1. methylated amorphous SiO2 with 2.8 × 10¹⁴ Si-CH3/cm² and 1.4 × 10¹⁴ OH/cm² (SiOCH model), reaction OH* + BuPO3H2 → O2P(OH)Bu* + H2O (BuPO3H2 = butylphosphonic acid), 1.45 nm² supercell: ωB97M-V//r2SCAN+rVV10 (remark: r2SCAN+rVV10 missed its lab check on barriers; one patch of a glass that a learned potential made; the slab may have a lower form) activation barrier (from the adsorbed state) 0.78 eV, transition-state energy (relative to the separated reactants) -0.51 eV
2. Si(111), with one CH3 on each top Si atom, etch step (*Si)3Si(CH3) + HF(g) + H2O(g) → (*Si)2SiF(CH3) + *SiH + H2O(g) (HF breaking the Si-Si back bond, with H2O as the proton's relay), 1.15 nm² cell: HSE06-D3(BJ)//r2SCAN+rVV10 with a CCSD(T) cluster correction (remark: r2SCAN+rVV10 missed its lab check on barriers) activation barrier (from the adsorbed state) 3.57 eV, transition-state energy (relative to the separated reactants) 3.01 eV, reverse barrier (from the adsorbed products) 2.97 eV
3. H-terminated Si0.5Ge0.5(001)-(2×1), pseudomorphically strained to Si (−2.0%), reaction H* + H* → H2(g) (recombinative desorption) at neighbouring atoms of two dimers in one row (Ge-H and Ge-H), 2.36 nm² surface cell: rev-vdW-DF2//r2SCAN+rVV10 (remark: r2SCAN+rVV10 missed its lab check on barriers; no saddle was found; one random arrangement of the alloy) activation barrier 1.56 eV